Computed values

compound, space group, case, method, remark, result
GaN, -, "vacancy–Ge complex (v_Ga–Ge_Ga), charge 0, spin 1, about C1 symmetry, nucleus: N with 3 Ga at 1.92 to 1.93 Å, 3.6 Å from the atom with the most spin", r2SCAN on HSE06 geometries, in a test radical the isotropic part was over 25% off the all-electron value, isotropic part of the nitrogen-14 hyperfine tensor 29.7 MHz; ¹⁴N dipolar HFCC A_dip (A∥ = A_iso + 2A_dip) 18.0 MHz
β-Si3N4, -, "Si-site As, charge -2, spin 1/2, about C1 symmetry, nucleus: N with 3 Si at 1.72 to 1.75 Å, 3.06 Å from the atom with the most spin", PBEsol on HSE06 geometries, this charge is never the stable one, isotropic part of the nitrogen-14 hyperfine tensor 5.15 MHz; ¹⁴N dipolar HFCC A_dip (A∥ = A_iso + 2A_dip) 1.84 MHz; ¹⁴N NQCC -2.24 MHz; net unpaired spin inside the atomic Voronoi polyhedron 0.049 electrons
h-BN, P63/mmc, "H–vacancy complex (H_i–v_N), at the measured lattice, charge -1, spin 1/2, about Cs symmetry, nucleus: N with 3 B at 1.44 to 1.45 Å, 3.28 Å from the atom with the most spin, mean of 2 alike", DFT-HSE06, -, isotropic part of the nitrogen-14 hyperfine tensor 2.24 MHz; ¹⁴N dipolar HFCC A_dip (A∥ = A_iso + 2A_dip) 0.40 MHz; ¹⁴N NQCC -0.17 MHz; asymmetry parameter of the electric-field-gradient (EFG) tensor 0.04; net unpaired spin inside the atomic Voronoi polyhedron 0.011 electrons; integrated s spin density inside the atomic PAW sphere 0.001 electrons
wurtzite AlN, P63mc, "interstitial H, charge 0, spin 1/2, about C3v symmetry, nucleus: N with 4 Al at 1.88 to 1.90 Å, 2.33 Å from the atom with the most spin, mean of 3 alike", PBEsol on HSE06 geometries, this charge is never the stable one, isotropic part of the nitrogen-14 hyperfine tensor 5.16 MHz; ¹⁴N dipolar HFCC A_dip (A∥ = A_iso + 2A_dip) 2.84 MHz; ¹⁴N NQCC -0.04 MHz; net unpaired spin inside the atomic Voronoi polyhedron 0.054 electrons
Si, -, "N–As complex (N_i–As_Si), charge +1, spin 1/2, about C1 symmetry, nucleus: N with 3 Si at 1.74 to 1.79 Å, part of the defect, 1.74 Å from the atom with the most spin", DFT-HSE06, this charge is never the stable one, isotropic part of the nitrogen-14 hyperfine tensor 7.44 MHz; ¹⁴N dipolar HFCC A_dip (A∥ = A_iso + 2A_dip) 1.13 MHz; ¹⁴N NQCC -2.43 MHz; asymmetry parameter of the electric-field-gradient (EFG) tensor 0.75; net unpaired spin inside the atomic Voronoi polyhedron 0.024 electrons; integrated s spin density inside the atomic PAW sphere 0.002 electrons
sinoite (Si2N2O), -, "vacancy–N complex (v_O–N_O), charge +2, spin 1/2, about Cs symmetry, nucleus: N with 3 Si at 1.70 to 1.73 Å, 2.78 Å from the atom with the most spin, mean of 2 alike", r2SCAN on HSE06 geometries, in a test radical the isotropic part was over 25% off the all-electron value, isotropic part of the nitrogen-14 hyperfine tensor 2.35 MHz; ¹⁴N dipolar HFCC A_dip (A∥ = A_iso + 2A_dip) 2.51 MHz